Calculations on the Vac_Al^0 defect (next to 3 As and 1 P) in Al3As2Ga3P4 [Cm, no. 8] (36-atom supercell, referenced to the pure elements) with LDA (remark: doubtful: it includes the strain energy of another functional's geometry) yield an E_f of 4.18 eV. Calculations on a neutral Pt-on-Zn antisite in HfRhPtZn [I-4m2] (32-atom cell, from the pure elements) with MS-B86bl (remark: doubtful: it includes the strain energy of another functional's geometry) yield an E_f of -0.17 eV.